Calculated properties

We ran r2SCAN on LiSiON [Pca21] and found that its modulus of rigidity (G) is 90 GPa and its E-modulus is 213 GPa.